Computed values

| crystal | space group | theory | result |
|---|---|---|---|
| CsAgBr2 | Cmcm | r²SCAN+rVV10 | electric field gradient V$_{zz}$ at Cs 1.35 ×10²¹ V/m²; quadrupole asymmetry parameter for cesium 0.45; modulus of the cesium nuclear quadrupole coupling e²Qq/h 0.112 MHz; highest Cs NQR frequency 0.024 MHz; electric field gradient V$_{zz}$ at Ag -3.88 ×10²¹ V/m²; quadrupole asymmetry parameter for silver 0.60 |
| CdSn$_{2}$Cl$_{6}$ | C2/m | r²SCAN+rVV10 | m$_{h}$* (∥ b) 1.9 m₀; effective mass of holes in a direction inclined at 18° to [10$\bar{1}$] 2.0 m₀; effective mass of holes in a direction inclined at 3° to [101] 6.1 m₀ |